MgHgS$_2$ [I$\bar{4}$2d, tetragonal] by r2SCAN -> band center of the strongest IR absorption 312 cm^-1, I$_{IR}$ of the strongest band 402 km/mol, total integrated IR intensity 1462 km/mol, highest infrared-active longitudinal optical mode frequency 391 cm^-1
RhVO$_4$ [Cmcm, orthorhombic] by r2SCAN -> band center of the strongest IR absorption 657 cm^-1, I$_{IR}$ of the strongest band 2279 km/mol, total integrated IR intensity 5245 km/mol, highest infrared-active longitudinal optical mode frequency 951 cm^-1
KGaI$_4$ [P2$_1$/c, monoclinic] by r2SCAN+rVV10 and r2SCAN -> band center of the strongest IR absorption 215 cm^-1, I$_{IR}$ of the strongest band 106 km/mol, total integrated IR intensity 421 km/mol, highest infrared-active longitudinal optical mode frequency 237 cm^-1
Ba2V3O8(OH) [P21/m] by r2SCAN+U and HSE06 -> band center of the strongest IR absorption 3296 cm^-1, I$_{IR}$ of the strongest band 2630 km/mol, total integrated IR intensity 13510 km/mol, highest infrared-active longitudinal optical mode frequency 3323 cm^-1
Cu2CdGeSeS3 [Cm] by r2SCAN -> band center of the strongest IR absorption 347 cm^-1, I$_{IR}$ of the strongest band 302 km/mol, total integrated IR intensity 1627 km/mol, highest infrared-active longitudinal optical mode frequency 377 cm^-1
Y$_4$AgBiS$_8$ [R3m, rhombohedral] by r2SCAN+rVV10 and r2SCAN -> band center of the strongest IR absorption 208 cm^-1, I$_{IR}$ of the strongest band 1823 km/mol, total integrated IR intensity 6611 km/mol, highest infrared-active longitudinal optical mode frequency 352 cm^-1
Cs2DyCl5 [Pnma] by r2SCAN+rVV10 and r2SCAN -> band center of the strongest IR absorption 250 cm^-1, I$_{IR}$ of the strongest band 205 km/mol, total integrated IR intensity 1054 km/mol, highest infrared-active longitudinal optical mode frequency 300 cm^-1
Na$_2$Li$_2$B$_2$O$_5$ [Cmcm, orthorhombic] by r2SCAN -> band center of the strongest IR absorption 1189 cm^-1, I$_{IR}$ of the strongest band 1923 km/mol, total integrated IR intensity 6344 km/mol, highest infrared-active longitudinal optical mode frequency 1508 cm^-1